{"formula": "VCuAl", "sg": "P4/nmm, #129", "case": "(1 0 0) face, thickness t = 7.6 Å", "xc": "GGA-PBEsol", "average DOS within approximately ±0.2 eV of the Fermi level [states/eV per atom]": 0.659}
{"formula": "CoNiCu3", "sg": "R3m, #160", "case": "(11-20) face, thickness t = 7.4 Å", "xc": "r²SCAN", "average DOS within approximately ±0.2 eV of the Fermi level [states/eV per atom]": 0.593, "spin polarisation of the electronic states near the Fermi level [%]": -32.15, "maximum site-projected spin moment [μB]": 2.067}
{"formula": "Mn6CN2", "sg": "P-31m, #162", "case": "(11-20) face, thickness t = 9.4 Å", "xc": "r²SCAN", "average DOS within approximately ±0.2 eV of the Fermi level [states/eV per atom]": 0.430, "spin polarisation of the electronic states near the Fermi level [%]": 7.38, "maximum site-projected spin moment [μB]": 3.465}
{"formula": "ScGe3", "sg": "Cmcm", "case": "(001) surface, 9.5 Å film", "xc": "TASK", "average DOS within approximately ±0.2 eV of the Fermi level [states/eV per atom]": 0.432}
{"formula": "Ta2WMoC4", "sg": "P3m1", "case": "(11-20) surface, 7.4 Å film", "xc": "HSE", "average DOS within approximately ±0.2 eV of the Fermi level [states/eV per atom]": 0.374}
{"formula": "Ti3In", "sg": "Pm-3m, #221", "xc": "GGA-PBEsol", "average DOS within approximately ±0.2 eV of the Fermi level [states/eV per atom]": 1.030}
{"formula": "Pt5Al", "sg": "C2/m, #12", "case": "(1 0 0) face, thickness t = 17.2 Å", "xc": "r²SCAN", "average DOS within approximately ±0.2 eV of the Fermi level [states/eV per atom]": 0.771}
{"formula": "SrNiCu2Ga4", "sg": "R-3m, #166", "xc": "DFT-LDA", "average DOS within approximately ±0.2 eV of the Fermi level [states/eV per atom]": 0.361}
{"formula": "CaNiCN", "sg": "P4/nmm, #129", "case": "(1 0 0) face, thickness t = 8.6 Å", "xc": "r²SCAN", "average DOS within approximately ±0.2 eV of the Fermi level [states/eV per atom]": 0.422}
{"formula": "Mn4GaAl", "sg": "Cmmm", "case": "(100) surface, 7.8 Å film", "xc": "HSE", "average DOS within approximately ±0.2 eV of the Fermi level [states/eV per atom]": 0.307, "maximum site-projected spin moment [μB]": 3.908}
{"formula": "ThSi2 (thorium disilicide)", "sg": "P6/mmm, #191", "case": "(10-11) face, thickness t = 10.7 Å", "xc": "DFT-LDA", "remark": "doubtful", "average DOS within approximately ±0.2 eV of the Fermi level [states/eV per atom]": 0.700}
{"formula": "Ag5Cu4", "sg": "Fmm2, #42", "case": "(0 1 0) face, thickness t = 17.6 Å", "xc": "HSE", "average DOS within approximately ±0.2 eV of the Fermi level [states/eV per atom]": 0.206}
{"formula": "IrPdSi2", "sg": "P2_1/m, #11", "case": "(0 1 0) face, thickness t = 3.5 Å", "xc": "GGA-PBEsol", "average DOS within approximately ±0.2 eV of the Fermi level [states/eV per atom]": 0.536}
{"formula": "Hf2ZnC", "sg": "Cmcm", "case": "(001) surface, 4.5 Å film", "xc": "vdW-DF3-opt1", "average DOS within approximately ±0.2 eV of the Fermi level [states/eV per atom]": 0.680}
{"formula": "TiSe2 (titanium diselenide)", "sg": "P6_3/mmc, #194", "case": "2D sheet, N = 2 layers", "xc": "DFT-LDA", "average DOS within approximately ±0.2 eV of the Fermi level [states/eV per atom]": 0.391}
{"formula": "YRuO4", "sg": "P21/c", "case": "(001) surface, 7.2 Å film", "xc": "r²SCAN", "average DOS within approximately ±0.2 eV of the Fermi level [states/eV per atom]": 0.392}
{"formula": "La2IrRhB2N2", "sg": "P-4m2", "case": "(001) surface, 22.5 Å film", "xc": "r²SCAN", "average DOS within approximately ±0.2 eV of the Fermi level [states/eV per atom]": 0.219}
{"formula": "orthorhombic platinum silicide", "sg": "Pnma, #62", "case": "(1 1 0) face, thickness t = 6.1 Å", "xc": "HSE", "average DOS within approximately ±0.2 eV of the Fermi level [states/eV per atom]": 0.297}
{"formula": "SrGa5", "sg": "P6/mmm, #191", "case": "(11-20) face, thickness t = 6.8 Å", "xc": "r²SCAN", "average DOS within approximately ±0.2 eV of the Fermi level [states/eV per atom]": 0.298}
{"formula": "NbPt3Al2", "sg": "P4/mmm, #123", "case": "(1 0 1) face, thickness t = 13.7 Å", "xc": "OFR2", "average DOS within approximately ±0.2 eV of the Fermi level [states/eV per atom]": 0.544}
{"formula": "Y2Au2Sn", "sg": "P4_2/mnm, #136", "case": "(1 0 0) face, thickness t = 11.7 Å", "xc": "HSE", "remark": "doubtful", "average DOS within approximately ±0.2 eV of the Fermi level [states/eV per atom]": 0.495}
{"formula": "Ca2Ni2Zn", "sg": "Immm, #71", "xc": "DFT-LDA", "average DOS within approximately ±0.2 eV of the Fermi level [states/eV per atom]": 0.528}
{"formula": "Ti2Ag", "sg": "I4/mmm, #139", "case": "(1 0 1) face, thickness t = 11.3 Å", "xc": "r²SCAN", "average DOS within approximately ±0.2 eV of the Fermi level [states/eV per atom]": 0.921}
{"formula": "MgV5Ru6", "sg": "Immm, #71", "case": "(0 0 1) face, thickness t = 12.6 Å", "xc": "r2SCAN+rVV10", "average DOS within approximately ±0.2 eV of the Fermi level [states/eV per atom]": 0.814}